formula  symmetry  functional  result
Ac5Np2O12  P1  r²SCAN+U  total magnetic moment per atom 0.3 Bohr magnetons per atom
orthorhombic SrPd  Cmcm  r²SCAN  shear modulus 20.8 GPa; elastic modulus (E) 53.6 GPa; Poisson's ratio (μ) 0.29; density 5.94 g cm⁻³; bulk modulus 42.6 GPa; A^U 0.32
Ba3Au2Bi4  C2/m  r²SCAN+rVV10  volume 35 Å3/atom
Y4CuSeS2  P2/m  r²SCAN  elastic constant C46 20.7 GPa